Calculated properties

According to HSE06@PBE, hafnium at the zirconium position (Hf$_{\mathrm{Zr}}$) (site 2 of 2) in Zr$_2$GeSiO$_8$ (I$\bar{4}$) (on 1 of 4 sublattice sites) has a calculated largest gap near E$_F$ of 6.394 eV and a calculated E$_{LUMO}$ − E$_{HOMO}$ of 6.394 eV.
At the HSE06 level, the VNbO$_5$(010) surface (Cm) (3.7 Å thick film) shows an E$_{vac}$ − E$_{CBM}$ of 4.22 eV.
According to GFN1-xTB (tight binding), Si$_8$GeC$_5$Sn$_2$ (P3m1) (remark: doubtful: the cell and its end members may not have kept one structure) has an energy relative to the composition-weighted average of Si$_4$Ge$_3$Sn and Si$_4$C$_3$Sn in their P3m1 forms of 122.7 meV per atom.
According to r2SCAN, SnAgSc (P31m) has a unit cell dimension a of 7.159 Å and a unit cell dimension c of 4.320 Å.